formula & theory & remark & result \\
\hline
Al bulk diffusion in Mo (bcc) & RPBE & the same calculation in r2SCAN missed its lab check & Q_d, including any defect formation 3.99 eV \\
Mg migration along the Σ5 (310)[001] symmetric tilt grain boundary in fcc Cu & RPBE & the same calculation in r2SCAN missed its lab check & diffusion activation energy along [1-30], including any defect formation 1.52 eV \\